Within r2SCAN+rVV10, H-passivated Ge(110) (one H per top Ge atom) in which 6.6 H/nm² have been swapped for Br (1.36 nm² cell) is found to have an average Bader charge, before surface modification, on surface Ge atoms that receive 1 added Br of 0.31 e, a ⟨q_Bader⟩ after modification, surface Ge coordinated by 1 added Br of 0.39 e, a starting mean length of the surviving Ge–Ge back bonds at surface Ge to which 1 added Br will be bonded of 2.433 Å and a mean interatomic distance along intact Ge–Ge back bonds in the modified surface, for surface Ge binding 1 added Br of 2.426 Å.
Within HISS + transition-state theory with a kT/h prefactor, near-interface V_O, SiO2 on the polar faces of GaN (3.0 Å into the amorphous SiO2 from interface 1, the Ga face, (0001), of GaN against SiO2, total charge +1, reaction: Si-H-Si → Si-Si + H on a nearby anion) (remark: one path at one site in one model; not checked against measurements) is found to have a log10(kf/s⁻¹) with zero-point energy correction at 125 °C of -17.7 and a log10(kf/s⁻¹) with zero-point energy correction at 400 °C of -5.0.
Within r2SCAN ΔSCF, the As_Si–F_C pair in 4H-SiC (P6_3mc) (4H polytype, charge 0, on the Si site with 4 C at 1.89 to 1.90 Å and the C site with 4 Si at 1.89 Å, atom: C with 3 Si at 1.86 to 1.90 Å and 1 As at 2.00 Å, 2.0 Å from the defect) (remark: such values missed their lab check) is found to have a C 1s binding energy shift with respect to the corresponding site in the pristine bulk of 0.22 eV, a C 1s BE shift referenced to the mean over C sites in the pristine host of 0.24 eV, an initial-state component of the carbon 1s XPS chemical shift, referenced to the same crystallographic site in the defect-free host of 0.49 eV and a ΔEB(C 1s) due to final-state effects (vs. the same site in the pristine host) of -0.27 eV.
Within LAK with a full core hole on r2SCAN geometries, an O atom (neighbours Ga at 1.84 Å (which has 4 O), Zn at 1.96 Å (4 O), In at 2.16 Å (5 O), Zn at 2.18 Å (5 O)) in low-density amorphous structure of InGaZnO4 at 5.53 grams per cubic centimetre (defect-free, quenched sample 6, 1 eV broadening, energy scale calibrated to ZnO's measured peak) (remark: such values missed their lab check; a learned potential made the glass) is found to have an O K-edge onset energy (σ = 0.25 Mb) of 532.46 eV, a center of mass of the O K-edge XAS spectrum between 528 and 548 eV of 538.61 eV, a position of the 1st of 2 absorption peaks at the O K edge of 535.0 eV and a photon energy of O K-edge absorption peak 2 of 2 of 543.1 eV.
Within DFT-r2SCAN, an O atom (neighbours Ga at 1.83 Å (which has 4 O), Zn at 1.95 Å (4 O), Zn at 1.96 Å (4 O); 3.17 Å from the defect) at an O vacancy holding one H (charge -1; as H on metal; the missing O was bonded to 2 Ga and 1 Zn; nearest metals Ga at 1.8 Å, Ga at 1.8 Å, Zn at 2.4 Å, Zn at 3.0 Å and Zn at 3.3 Å) in a-Ga-Zn-O (cation ratio Ga:Zn = 1:1) (remark: not checked against measurements; a learned potential made the glass; metals trap two of the electrons; without the cell's charged background, about 0.2 eV higher per unit of positive charge; with the core hole its sign may differ) is found to have an initial-state ΔBE(O 1s) vs. the O mean in the defect-free film of -0.55 eV and an initial-state O 1s core-level binding energy shift relative to the same atom in the defect-free structure of -0.70 eV.
Within transition-state theory on PBEsol, an isolated Bi adatom on Pd(100) (remark: the same calculation in r2SCAN+rVV10 missed its lab check on barriers) is found to have a per-path rate constant for hopping in the lowest-barrier direction at 25 °C of 6.6e-06 s⁻¹, a per-path rate constant for hopping in the lowest-barrier direction at 100 °C of 0.022 s⁻¹, a per-path rate constant for hopping in the lowest-barrier direction at 250 °C of 220 s⁻¹ and a per-path rate constant for hopping in the lowest-barrier direction at 400 °C of 37000 s⁻¹.
Within r2SCAN on HSE06 geometries, the Zr_Al–Zr_Al pair in AlN (charge +1, spin 1/2, about Cs symmetry, nucleus: Al with 4 N at 1.88 to 1.89 Å, 5.33 Å from the atom with the most spin) (remark: the isotropic part lacks core polarization) is found to have an isotropic hyperfine parameter a for ²⁷Al of 12.7 MHz and an axial part b of the aluminum-27 hyperfine interaction (A∥ = A_iso + 2b) of 0.67 MHz.
Within DFT-PBEsol, boundary diffusion of interstitial F along the [1-10]-axis Σ3 (111) symmetric tilt grain boundary in CsCl-type RhAl (remark: not checked against measurements) is found to have a migration barrier along [1-10] of 0.90 eV, a migration barrier along [11-2] of 0.90 eV, an excess migration barrier over bulk for the easiest direction of 0.40 eV and a migration barrier in the easiest direction minus the bulk's, plus the segregation energy of -1.52 eV.
A C atom (bonded to H, 2 C and Ru; one of 5 alike) of intact adsorbed RuCpEt(CO)2 on hydroxylated monoclinic HfO2(-111) surface (2.3 terminal OH/nm², 2.3 bridging OH/nm²) (coverage 0.76 per nm²) was studied in PBEsol ΔSCF on r2SCAN+rVV10 geometries (remark: not checked against measurements), where its core-level C 1s binding-energy shift (relative to C bonded to H, 2 C and Ru in gaseous RuCpEt(CO)2) equals -0.33 eV.
The reaction O-Fe(C5H5)* + O3 → O-Fe(C5H5O3)* (oxidant's insertion; following O-H* + FeCp2 → O-Fe(C5H5)* + CpH; the grafted Fe is bonded to one O and one OH of the surface) on α-cristobalite SiO2(101) with 4.9 single silanols per nm² (1.63 nm² cell) was studied in r2SCAN+rVV10, where its zero-point correction to the reaction barrier measured from an intermediate state equals 0.01 eV, its zero-point energy correction to the transition-state energy relative to the separated reactants equals 0.07 eV, its zero-point energy correction to the adsorption energy before reaction equals 0.06 eV and its ΔZPE of reaction (separated reactants → product) equals 0.13 eV.
Within DFT-r2SCAN, the N_O–Sr_La pair in hexagonal La2O3 (P-3m1) (charge +3, at a 4-fold site of O, C1 but nearly Cs symmetry, local vibrational mode: the 3rd highest of 3, mostly of atoms other than the defect's N) (remark: its lab check passed, but had no case like this) is found to have a harmonic vibrational wavenumber of 649 cm⁻¹ and a harmonic LVM frequency (defect nitrogen as ¹⁵N instead of ¹⁴N) of 647 cm⁻¹.
Within DFT-r2SCAN, a Zn atom (neighbours O at 1.96, 2.02, 2.02 and 2.07 Å; nearest metal Zn at 3.17 Å; 2.24 Å from the defect) at interstitial H (charge +1; as a hydroxyl; nearest metals Zn at 2.2 Å, Zn at 2.5 Å, In at 2.6 Å, In at 2.6 Å and In at 2.8 Å) in a-In-Zn-O (cation ratio In:Zn = 1:2) (remark: not checked against measurements; a learned potential made the glass; without the cell's charged background, about 0.2 eV higher per unit of positive charge; with the core hole its sign may differ) is found to have an initial-state ΔBE(Zn 1s) vs. the Zn mean in the defect-free film of 0.15 eV and an initial-state Zn 1s core-level binding energy shift relative to the same atom in the defect-free structure of 0.47 eV.